Task: estimate the HSE06 at r²SCAN's lattice result for S_Si-N_Si in Si (+1 charge state, C_3v configuration).
Answer: mean N–Si distance over 3 neighbors of the defect N atom in a 64-site cell with one k-point 1.836 Å and mean S–Si distance over 3 neighbors of the defect S atom in a 64-site cell with one k-point 2.306 Å